DFT results

formula	system	functional	Rh 3d5/2 core-level binding energy relative to E_F (calibrated against one experimental peak) [eV]	Rh 3d5/2 binding energy shift relative to the substrate peak [eV]
bare Rh(111)	surface Rh atom (bonded to 9 Rh, and to C of the adsorbate; 0.1 Å above the adsorbate-free surface's top heavy atom) beside intact adsorbed HCHO, coverage 1.01 per nm²	RPBE ΔSCF on r2SCAN+rVV10 geometries	306.99	-0.23